DFT results

## hexagonal SnZnY (P6₃/mmc, no. 194), holes
HSE06 with spin–orbit coupling results
Seebeck coefficient α for a doping density of 1e+21/cm³ at 300 K: -3 uV/K

## triclinic SrSb₂F₁₂ (P-1, no. 2), electrons
HSE06 with spin–orbit coupling results
Seebeck coefficient α for a doping density of 1e+21/cm³ at 300 K: -24 uV/K

## orthorhombic lutetium orthovanadate (Cmcm, no. 63), holes
HSE06 with spin–orbit coupling results
Seebeck coefficient α for a doping density of 1e+18/cm³ at 300 K: 676 uV/K
Seebeck coefficient α for a doping density of 1e+19/cm³ at 300 K: 478 uV/K
Seebeck coefficient α for a doping density of 1e+20/cm³ at 300 K: 281 uV/K
Seebeck coefficient α for a doping density of 1e+21/cm³ at 300 K: 101 uV/K

## hexagonal strontium hexaaluminate (P6₃/mmc, no. 194), holes
HSE06 with spin–orbit coupling results
Seebeck coefficient α for a doping density of 1e+18/cm³ at 300 K: 566 uV/K
Seebeck coefficient α for a doping density of 1e+19/cm³ at 300 K: 367 uV/K
Seebeck coefficient α for a doping density of 1e+20/cm³ at 300 K: 170 uV/K
Seebeck coefficient α for a doping density of 1e+21/cm³ at 300 K: 11 uV/K

## Ca2B2O5 (P212121), holes
r2SCAN with spin–orbit coupling results
remark: The holes are so heavy that they may hop rather than move in bands, which the calculation assumes
Seebeck coefficient α for a doping density of 1e+18/cm³ at 300 K: 728 uV/K
Seebeck coefficient α for a doping density of 1e+19/cm³ at 300 K: 530 uV/K
Seebeck coefficient α for a doping density of 1e+20/cm³ at 300 K: 331 uV/K
Seebeck coefficient α for a doping density of 1e+21/cm³ at 300 K: 132 uV/K

## hexagonal GaInZn₄O₇ (P6₃/mmc, no. 194), electrons
r2SCAN with spin–orbit coupling results
Seebeck coefficient α for a doping density of 1e+20/cm³ at 300 K: -34 uV/K

## Péligot's salt (potassium chlorochromate), holes
HSE06 with spin–orbit coupling results
remark: The holes are so heavy that they may hop rather than move in bands, which the calculation assumes
Seebeck coefficient α for a doping density of 1e+18/cm³ at 300 K: 826 uV/K
Seebeck coefficient α for a doping density of 1e+19/cm³ at 300 K: 628 uV/K
Seebeck coefficient α for a doping density of 1e+20/cm³ at 300 K: 429 uV/K
Seebeck coefficient α for a doping density of 1e+21/cm³ at 300 K: 228 uV/K

## monoclinic BiAgBaTe₃ (P2₁/m, no. 11), electrons
HSE06 with spin–orbit coupling results
Seebeck coefficient α for a doping density of 1e+21/cm³ at 300 K: -9 uV/K

## naldrettite (Pd₂Sb), holes
r2SCAN with spin–orbit coupling results
remark: The undoped crystal's own electrons and holes change the coefficient by 10 μV/K or more up to 10²¹ per cm³ at 300 K, up to 10²¹ at 600 K and up to 10²¹ at 900 K, and the second set's often at heavier doping and lower temperature too. Those values, of which some even have their sign reversed, hang on the overlap, and on giving electrons and holes the same relaxation time. HSE06 gives these bands no gap
Seebeck coefficient α for a doping density of 1e+18/cm³ at 300 K: -1 uV/K
Seebeck coefficient α for a doping density of 1e+19/cm³ at 300 K: -1 uV/K

## monoclinic lead dioxide (C2/m, no. 12), holes
HSE06 with spin–orbit coupling results
Seebeck coefficient α for a doping density of 1e+18/cm³ at 300 K: 706 uV/K
Seebeck coefficient α for a doping density of 1e+19/cm³ at 300 K: 508 uV/K
Seebeck coefficient α for a doping density of 1e+20/cm³ at 300 K: 312 uV/K
Seebeck coefficient α for a doping density of 1e+21/cm³ at 300 K: 143 uV/K

## monoclinic trirubidium hydrogen diselenate (C2/c, no. 15), holes
HSE06 with spin–orbit coupling results
remark: The holes are so heavy that they may hop rather than move in bands, which the calculation assumes
Seebeck coefficient α for a doping density of 1e+21/cm³ at 300 K: 137 uV/K

## 10H-silicon carbide (P3m1, no. 156), electrons
HSE06 with spin–orbit coupling results
Seebeck coefficient α for a doping density of 1e+18/cm³ at 300 K: -504 uV/K
Seebeck coefficient α for a doping density of 1e+19/cm³ at 300 K: -308 uV/K
Seebeck coefficient α for a doping density of 1e+20/cm³ at 300 K: -127 uV/K
Seebeck coefficient α for a doping density of 1e+21/cm³ at 300 K: -26 uV/K

## HfSiTe (P4/nmm), electrons
r2SCAN with spin–orbit coupling results
remark: The undoped crystal's own electrons and holes change the coefficient by 10 μV/K or more up to 10²¹ per cm³ at 300 K, up to 10²¹ at 600 K and up to 10²¹ at 900 K, and the second set's often at heavier doping and lower temperature too. Those values hang on the overlap, and on giving electrons and holes the same relaxation time. r2SCAN can close a real gap. HSE06 gives these bands no gap
Seebeck coefficient α for a doping density of 1e+20/cm³ at 300 K: -1 uV/K

## monoclinic calcium dodecahydro-closo-dodecaborate (C2/c, no. 15), holes
HSE06 with spin–orbit coupling results
remark: The holes are so heavy that they may hop rather than move in bands, which the calculation assumes
Seebeck coefficient α for a doping density of 1e+18/cm³ at 300 K: 750 uV/K
Seebeck coefficient α for a doping density of 1e+19/cm³ at 300 K: 552 uV/K
Seebeck coefficient α for a doping density of 1e+20/cm³ at 300 K: 354 uV/K
Seebeck coefficient α for a doping density of 1e+21/cm³ at 300 K: 161 uV/K

## Na2CaP4O12 (P4/nbm), holes
HSE06 with spin–orbit coupling results
Seebeck coefficient α for a doping density of 1e+21/cm³ at 300 K: 41 uV/K

## cubic ytterbium hexaboride (Pm-3m, no. 221), electrons
HSE06 with spin–orbit coupling results
Seebeck coefficient α for a doping density of 1e+18/cm³ at 300 K: -39 uV/K
Seebeck coefficient α for a doping density of 1e+19/cm³ at 300 K: -48 uV/K
Seebeck coefficient α for a doping density of 1e+20/cm³ at 300 K: -88 uV/K
Seebeck coefficient α for a doping density of 1e+21/cm³ at 300 K: -17 uV/K